First-principles data

crystal, space group, system, method, remark, result
zinc blende SiGe, -, "Zn substituting for Si (Zn(Si)), alloy with ordered site occupancy, spin-only moment 1 μ_B at charge state -1, 0 μ_B at charge state -2", DD-r²SCAN, -, transition level above valence band (-1/-2) 0.38 eV; transition level below conduction band (-1/-2) 0.72 eV
rutile TiO2, "P42/mnm, no. 136", "Al substituting for Ti (Al(Ti)), M_tot = 2 μ_B at q = +1, M_tot = 1 μ_B at q = 0", HSE06 hybrid DFT, depends on the cell's size; the host itself traps this carrier about as well, transition level above valence band (+1/0) 0.34 eV; transition level below conduction band (+1/0) 3.08 eV
trigonal LiNbO3, -, Gd substituting for Li (Gd(Li)), DD-RSH-CAM, 4f levels left out, transition level above valence band (+2/+1) 5.10 eV; transition level below conduction band (+2/+1) 1.09 eV
rhombohedral BaTiO3, -, interstitial Ni atom (Ni(i)), DD-RSH-CAM, a lower state may be missing; less sure for a partly filled d or f shell; this method missed its lab check, transition level above valence band (+1/0) 3.99 eV; transition level below conduction band (+1/0) 1.20 eV
Si, -, "substitutional As paired with a Si interstitial (As(Si)–Si(i)), M_tot = 1 μ_B at q = 0, M_tot = 0 μ_B at q = -1", DD-r²SCAN, it has rearranged away from the named sites, transition level above valence band (0/-1) 0.76 eV; transition level below conduction band (0/-1) 0.39 eV
3C-SiC, "F-43m, no. 216", "Al substituting for Si paired with B substituting for Si (Al(Si)–B(Si)), charge-state-specific ground-state geometry", DD-r²SCAN, the pair may not be bound; not checked against measurements, transition level above valence band (-1/-2) 1.18 eV; pressure coefficient of the transition level's height above the valence band (-1/-2) 3 meV/GPa; pressure coefficient of the transition level's depth below the conduction band (-1/-2) -5 meV/GPa
Ga7AlAs8 (gallium aluminum arsenide), "F-43m, no. 216", "interstitial B atom (B(i)), chemically ordered alloy", HSE06 hybrid DFT, "a lower state may be missing; spin-orbit coupling matters here, and is left out; this method missed its lab check", transition level above valence band (+1/-1) 1.14 eV; transition level below conduction band (+1/-1) 0.34 eV
Ru on N's site in free-standing monolayer h-BN, -, -, r²SCAN+rVV10, such values missed their lab check, transition level above valence band (+1/0) 0.30 eV; transition level relative to the vacuum level (+1/0) -5.74 eV; transition level above valence band (0/-1) 3.21 eV; transition level relative to the vacuum level (0/-1) -2.84 eV